First-principles data

We ran rev-vdW-DF2//r2SCAN+rVV10 on the reaction 1/2 N2(g) → N(surface) on initially clean Ru(10$\bar{1}$0) after adsorption of 17.4 N atoms per nm² (0.92 nm² cell) (remark: r2SCAN+rVV10 missed its lab check; a rebuilt layer, which a real surface needn't reach; r2SCAN+rVV10's magnetism here may be an artefact) and found that its mean energy change of the reaction on going from zero to this coverage is -0.13 eV and its mean ΔE$_{rxn}$ from 13.1 nm⁻² up to this coverage is 0.43 eV. We ran r²SCAN on a Ga atom (bonded to 4 O; 2.68 Å from the defect) at interstitial H (charge -1; as H on metal; nearest metals Ga at 1.5 Å, Ga at 2.7 Å, Ga at 2.9 Å, In at 3.2 Å and Ga at 3.3 Å) in non-crystalline In-Ga oxide of metal composition In:Ga = 1:5 (remark: not checked against measurements; a learned potential made the glass; usually not the lowest form at this charge; includes a lasting rearrangement of the glass; without the cell's charged background, about 0.2 eV higher per unit of positive charge; with the core hole its sign may differ) and found that its Ga 1s binding energy shift without final-state effects, relative to the Ga average in the defect-free film is 0.27 eV and its initial-state Ga 1s core-level binding energy shift relative to the same atom in the defect-free structure is -0.43 eV. We ran BEEF-vdW on rev-vdW-DF2 geometries on an ordered monolayer of the phosphonic acid C18H39O3P (R-PO(OH)2 → RPO3H* + ½ H2, R = octadecyl) on bare Nb(110) substrate (5.21 molecules per nm², 2 per cell) (remark: not checked against measurements) and found that its grafting energy per molecule from the vapour onto the ungrafted surface (favourable when negative) is -3.58 eV and its bare-substrate work function is 4.68 eV. When the Σ13 (320)[001] symmetric tilt grain boundary in fcc Cu (pulled along its normal at 0 K with the lateral lattice held, 50-site bicrystal 3.6 Å across at its narrowest with boundaries 13 Å apart) is calculated with r²SCAN (remark: not checked against measurements), the Δσ$_{ITS}$ relative to the perfect crystal pulled along the same direction in its primitive cell is -29.4 %. We ran r²SCAN on the recoil ejection of Si(OH) from the surface of a-Si$_{2}$N$_{2}$O (NH$_{2}$: 1.7 nm⁻², OH: 3.4 nm⁻², NH: 3.4 nm⁻²) (kick along the outward normal to the group Si(OH) as a whole, which has 1 Si-O and 2 Si-N bonds to the surface and whose Si lies 2.26 Å below the highest atom, 1.18 nm² cell at 0 K) (remark: a learned potential made the glass) and found that its interatomic distance in the Si–O bond to the surface before momentum transfer is 1.66 Å, its mean length of its Si-N bonds to the surface before the kick is 1.71 Å, its intragroup Si-O bond length before the kick is 1.62 Å, its intragroup O-H bond length before the kick is 0.98 Å, its net charge of the group from Bader analysis before the impulse is 2.32 e and its Bader charge on the kicked Si atom before the kick is 3.14 e. We ran HSE on a Be–Mg defect pair (Be$_{Ga}$–Mg$_{Ga}$) in monoclinic gallia (charge -1, spin 1/2, on the Ga site with 4 O at a mean 1.84 Å and the Ga site with 6 O at a mean 2.00 Å, about C1 symmetry, nucleus: O with 1 Be at 1.66 Å and 2 Ga at 1.93 Å, 2.63 Å from the atom with the most spin) and found that its ¹⁷O hyperfine coupling (A$_{xx}$ + A$_{yy}$ + A$_{zz}$)/3 is -5.44 MHz, its anisotropic part b of the ¹⁷O hyperfine interaction (A∥ = a$_{iso}$ + 2b) is -7.92 MHz, its ¹⁷O quadrupolar coupling constant C$_{Q}$ is 4.74 MHz, its asymmetry parameter η is 0.09, its site spin magnetisation (Voronoi-cell integration) is 0.044 electrons and its spin-up minus spin-down s occupation in the atom's PAW sphere is 0.001 electrons. When an O atom (neighbours Zn at 2.00 Å (which has 5 O), In at 2.09 Å (6 O), In at 2.12 Å (6 O); 2.66 Å from the defect) at an O vacancy (charge +2; the missing O was bonded to 4 In; nearest metals In at 2.0 Å, In at 2.5 Å, In at 2.9 Å, In at 3.0 Å and Zn at 3.2 Å) in non-crystalline In-Zn oxide of metal composition In:Zn = 5:1 (1 eV broadening, energy scale calibrated to ZnO's measured peak) is calculated with r2SCAN with half a core hole (remark: such values missed their lab check; a learned potential made the glass; includes a lasting rearrangement of the glass), the O K-edge absorption threshold (taken at a cross-section of 0.25 Mb) is 530.67 eV, the intensity-weighted mean energy of the O K-edge absorption (528–548 eV) is 538.36 eV, the energy position of peak 1 of 2 in the O K-edge X-ray absorption near-edge structure is 532.9 eV and the absorption peak position E$_{peak}$ at the O K edge (peak 2 of 2) is 538.2 eV. When the reaction C2H6* → 2 CH3* on Mo/Si-terminated tetragonal MoSi2(110) is calculated with RPBE//rev-vdW-DF2, the energy of the activated complex relative to the reactant in the gas phase is 3.01 eV. We ran r2SCAN+rVV10 on a shorted capacitor of wurtzite Al0.86B0.14N (0001) between WSi2(110) electrodes (8 cation planes thick, ordered alloy with zigzag chains of the rarer cation, tetragonal WSi2 strained to fit the film, single domain, planes counted from the interface that the polarization points away from) (remark: not checked against measurements; an interface reacted) and found that its out-of-plane component of the cation–anion relative polar displacement for cation layer 7 is 0.55 Å and its out-of-plane component of the cation–anion relative polar displacement for cation layer 8 is 0.57 Å. When a Ta atom occupying a Ga lattice site in ordered Ga$_{0.25}$Al$_{0.75}$P [P$\bar{4}$3m] (an ordered alloy) is calculated with HSE, the nearest-neighbour distance d$_{NN}$ of Ta (neighbour: P), charge +2 is 2.40 Å, the off-center distance of the Ta dopant, charge state +2 is 0.02 Å, the nearest-neighbour distance d$_{NN}$ of Ta (neighbour: P), charge +1 is 2.41 Å, the off-center distance of the Ta dopant, charge state +1 is 0.01 Å, the nearest-neighbour distance d$_{NN}$ of Ta (neighbour: P), charge 0 is 2.44 Å and the off-center distance of the Ta dopant, charge state 0 is 0.01 Å. We ran HSE06-D3(BJ)//r2SCAN+rVV10 on the etch step (*O)3SiF + HF(g) → (*O)2SiF2 + *OH (HF breaking the Si-O back bond; once the site has reacted with 1 HF) on bare α-quartz SiO$_{2}$(0001), dangling bonds closed as Si–O–Si bridges (1.44 nm² cell) (remark: not checked against measurements) and found that its E$_{ads}$ of the reactant (negative if bound) is -0.28 eV, its energy of reaction (infinitely separated reactants to product) is 0.27 eV and its ΔE$_{r}$ for the best of the sites examined (separated reactants to product) is -0.30 eV. We ran harmonic transition-state theory on r2SCAN+rVV10//rev-vdW-DF2 on the elementary step Hf(NH)Cl$_{3}$* → Hf(NH)Cl$_{2}$* + Cl* at the Hf/N-terminated (100) surface of HfN (remark: the same calculation in rev-vdW-DF2 missed its lab check on barriers) and found that its log10 k$_{fwd}$ (s⁻¹) at 200 °C is 2.9, its log10 k$_{fwd}$ (s⁻¹) at 300 °C is 4.7, its log10 k$_{fwd}$ (s⁻¹) at 400 °C is 5.9 and its lg(k$_{rev}$/s⁻¹) at 300 °C, site-normalised, unit coverages is 9.3. We ran ωB97X-D3(BJ) on the activated complex through which TaH$_{2}$(CH$_{3}$)Cl$_{2}$ and SiH$_{4}$ exchange ligands in the gas phase to form TaH$_{3}$Cl$_{2}$ and SiH$_{3}$CH$_{3}$ (singlet path) and found that its d(Ta–C) of the breaking bond is 2.41 Å, its MBO(Ta–C) for the breaking bond is 0.41, its d(Si–H) of the breaking bond is 1.86 Å, its MBO(Si–H) for the breaking bond is 0.25, its incipient Ta–H bond distance is 1.78 Å and its Mayer bond index for the forming Ta-H bond is 0.65. We ran LAK on r2SCAN geometries on an O atom (bonded to 1 In and 2 Ga; 3.73 Å from the defect) at interstitial H (charge +1; as a hydroxyl; nearest metals Ga at 2.4 Å, Zn at 2.5 Å, In at 2.6 Å, In at 2.8 Å and Zn at 3.4 Å) in amorphous oxide with a metal composition of In:Ga:Zn = 1:4:1 (remark: such values missed their lab check; a learned potential made the glass) and found that its electric quadrupole coupling constant C_Q of the O-17 nucleus is 3.94 MHz. We ran HSE06-D3(BJ)//r2SCAN+rVV10 with a ωB97M-V cluster correction on the etch step (*Ge)(*GeH)GeF2 + H2O(g) → (*GeH)GeF2(OH) + *GeH (H2O breaking the Ge-Ge back bond; once the site has reacted with 1 HF) on H-Ge(110) surface with each top Ge atom singly terminated (1.36 nm² cell) (remark: not checked against measurements) and found that its E$_{ads}$ of the reactant (negative if bound) is -0.19 eV and its energy of reaction (infinitely separated reactants to product) is -0.29 eV. We ran r2SCAN on r2SCAN+rVV10 geometries on a Mo atom (in F4Mo; bonded to 4 F, and to 2 O of the surface) of reacted MoF6 (split into F4Mo (on Hf and O) and 2 × F (on Hf)) on clean monoclinic HfO$_{2}$(001) slab (coverage 0.95 per nm²) (remark: the surface is metastable, as it has a lower form; other products may be lower; less sure, as electrons probably drifted into a level that the hole pulls down) and found that its net Bader charge of the core-ionized molybdenum atom, core-hole charge included is 2.66 e and its screening electrons gained by the adsorbate with the core hole (Bader count, which overstates charge transfer) is 0.88. We ran r2SCAN-D4//rev-vdW-DF2 on solid Fe(C9H10BN6)2 (C9H10BN6 has SMILES c1cnn([BH-](n2cccn2)n2cccn2)c1) (molecular crystal, space group P42/ncm, 4 formula units per primitive cell) (remark: the same calculation in rev-vdW-DF2 missed its lab check on differences between like compounds) and found that its E$_{sub}$ (no ZPE or thermal corrections) is 138.3 kJ mol⁻¹, its heat of sublimation at 298 K is 134.5 kJ mol⁻¹ and its D4 London dispersion contribution to the sublimation energy (no vibrations) is 102.6 kJ mol⁻¹. We ran r2SCAN on r2SCAN+rVV10 geometries on a C atom (in a molecule with no bond to the surface; bonded to 3 H and C; one of 2 alike) of intact adsorbed Hf(MeCp)2Me(OMe) on β-Si$_{3}$N$_{4}$ (0001) facet functionalized with NH$_{2}$ at 6.0/nm² and NH at 6.0/nm² (coverage 0.67 per nm²) and found that its ground-state Bader charge of C is 0.04 e, its net Bader charge of the core-ionized carbon atom, core-hole charge included is -1.13 e, its screening electrons gained by the adsorbate with the core hole (Bader count, which overstates charge transfer) is 0.06 and its CLS_max − CLS_min for C 1s over like atoms (initial state) is 0.13 eV. When interstitial Zn at the As core of the perfect 60° dislocation in gallium(III) arsenide [F$\bar{4}$3m] (Burgers vector 1/2⟨110⟩, line along ⟨110⟩, glide plane (111), core structure: glide set, with a 5/7 ring and a single period, one defect per 16.0 Å of line) is calculated with r²SCAN, the Zn nearest-neighbour distance at the dislocation core (q = 0) is 2.45 Å, the Löwdin charge on Zn at the dislocation core in charge state 0 is 1.20 e, the distance from the dislocation core center to the most stable site, q = 0 is 3.8 Å and the excess Voronoi volume, in the undecorated dislocation core, of the lowest-energy site for defect charge 0 is 8.7 %. We ran optB86b-vdW on r2SCAN geometries on a vanadium atom occupying a Ta lattice site in ditantalum nitride [P$\bar{3}$1m] (rich limits set by the pure elements or spontaneous vacancies, ignoring other compounds) (remark: not checked against measurements) and found that its heat of solution of bulk vanadium at the Ta-rich limit is 0.21 eV and its heat of solution of bulk vanadium at the N-rich limit is -1.34 eV. We ran PBEsol ΔSCF on r2SCAN+rVV10 geometries on a surface Ti atom (bonded to 5 O, and to N of the adsorbate; 1.5 Å below the adsorbate-free surface's top heavy atom) beside intact adsorbed imidazole on TiO$_{2}$(001) (anatase, hydroxylated, terminal OH at 4.7 nm⁻²) (coverage 0.78 per nm²) (remark: the real surface's full reconstruction is left out; less sure for a transition metal in a compound) and found that its Ti 2p3/2 BE shift from the substrate signal is 0.01 eV. When the etch step *Ga + *NH2 + HF(g) + NH3(g) → *Ga-F + NH3(g) + NH3(g) (HF turning NH2 into NH3, with NH3 as the proton's relay) on GaN(0001) surface with 3/4 ML NH$_{2}$ and 1/4 ML NH$_{3}$ atop the surface Ga atoms (1.05 nm² cell) is calculated with r2SCAN+rVV10 (remark: the polar slab has an unscreened field), the product-state Ga-F distance between the atoms intended to bond is 3.59 Å. We ran DD-PBE0 on HSE06 geometries on a La–Si defect pair (La$_{Zr}$–Si$_{Zr}$) in monoclinic zirconium oxide [P2$_{1}$/c] (charge 0, spin 1/2, about C1 symmetry, nucleus: Zr with 7 O at 2.06 to 2.28 Å, 2.19 Å from the atom with the most spin) (remark: a lower, rearranged state exists; the isotropic part is numerically unsure by about 3 MHz; the isotropic part lacks core polarization) and found that its ⁹¹Zr Fermi contact term A$_{iso}$ is 6.56 MHz. When the O atom (of those within 4 Å) whose 1s level changes most at an O vacancy holding two H (charge 0) in amorphous oxide with a metal composition of In:Ga:Zn = 2:1:2 is calculated with LAK ΔSCF on r2SCAN geometries (remark: not checked against measurements; a learned potential made the glass; some sites include a lasting rearrangement of the glass), the O 1s BE shift vs. the defect-free film's O mean (average of 7 sites) is -0.07 eV, the O 1s BE shift vs. the defect-free film's O mean (lowest of 7 sites) is -0.78 eV, the O 1s chemical shift with respect to the average O 1s binding energy in the defect-free film, highest of 7 sites is 0.74 eV and the 1-standard-deviation spread of the O 1s XPS chemical shift over 7 sites is 0.51 eV. We ran r2SCAN-D4//rev-vdW-DF2 on solid Cr(C12H13)2 (C12H13 has SMILES Cc1cc2c(C)ccc(C)[c-]2c1) (molecular crystal, space group P21/c, 6 formula units per primitive cell) (remark: the same calculation in rev-vdW-DF2 missed its lab check on differences between like compounds) and found that its E$_{sub}$ (no ZPE or thermal corrections) is 116.3 kJ mol⁻¹, its ΔH$_{sub}$(298 K) estimated as ΔE$_{static}$ − 2RT is 111.3 kJ mol⁻¹ and its D4 London dispersion contribution to the sublimation energy (no vibrations) is 80.5 kJ mol⁻¹. When CHNH$_{2}$* on Al/Cu-terminated η2-CuAl(001), Miller indices in the b < c < a setting is calculated with rev-vdW-DF2 (remark: this method missed its lab check), the E$_{form}$ (ref. CH$_{4}$(g), NH$_{3}$(g), H$_{2}$(g)) is 0.86 eV. When a free-standing 0.46 nm diameter [110] nanowire of nickel [Fm$\bar{3}$m] (4 atoms per repeat) is calculated with r2SCAN on rescaled PBEsol geometries (remark: this method missed its lab check on elements' work functions), the Φ is 4.32 eV. We ran LAK on r2SCAN geometries on a Ga atom (bonded to 4 O; 3.53 Å from the defect) at an O vacancy holding one H (charge +1; as H on metal; the missing O was bonded to 2 In and 1 Ga; nearest metals Ga at 1.9 Å, In at 2.7 Å, Ga at 3.0 Å, Ga at 3.2 Å and In at 3.2 Å) in non-crystalline In-Ga oxide of metal composition In:Ga = 1:2 (remark: such values missed their lab check; a learned potential made the glass) and found that its ⁷¹Ga quadrupole coupling constant (C_Q) is 19.4 MHz. We ran HISS on B on C's site next to interstitial H in 4H-SiC [P63mc] (on the quasi-cubic site of C, net spin 1 μB at charge -1 and 0 μB at charge -2) (remark: one charge is never the lowest (negative U); the pair isn't bound at some charges; one vibration describes it poorly; such barriers missed their lab check, and real ones can be far lower) and found that its classical electron-capture energy barrier from the crossing of the configuration-coordinate curves, initial charge -1 is 0.12 eV. We ran r²SCAN on an H atom (of a hydroxyl; nearest O at 0.973 and 2.12 Å; its O has Ga at 1.93 Å (which has 5 O), Zn at 2.08 Å (5 O), Zn at 2.16 Å (5 O)) at interstitial H (charge +1; as a hydroxyl; nearest metals Zn at 2.4 Å, Ga at 2.4 Å, Ga at 2.5 Å, Zn at 2.6 Å and Ga at 2.7 Å) in non-crystalline Ga-Zn oxide of metal composition Ga:Zn = 2:1 (remark: such values missed their lab check, which had only other elements; a learned potential made the glass) and found that its C_Q(²H) is 0.273 MHz and its electric field gradient asymmetry parameter is 0.03. We ran r²SCAN on K diffusing by the vacancy mechanism in divanadium nitride [P$\bar{3}$1m] (on V's site, paired with a vacancy of V) (remark: not checked against measurements) and found that its solute–vacancy binding energy (positive = attractive) is 2.88 eV. When interstitial Mo in α-aluminium oxide [R$\bar{3}$c] (charge +2, spin 1, about S6 symmetry, nucleus: O with 4 Al at 1.86 to 1.99 Å, 3.3 Å from the atom with the most spin, mean of 6 alike) is calculated with HSE, the ¹⁷O hyperfine coupling (A$_{xx}$ + A$_{yy}$ + A$_{zz}$)/3 is 0.41 MHz, the anisotropic part b of the ¹⁷O hyperfine interaction (A∥ = a$_{iso}$ + 2b) is -0.23 MHz, the ¹⁷O quadrupolar coupling constant C$_{Q}$ is 2.38 MHz, the asymmetry parameter η is 0.26 and the site spin magnetisation (Voronoi-cell integration) is 0.002 electrons.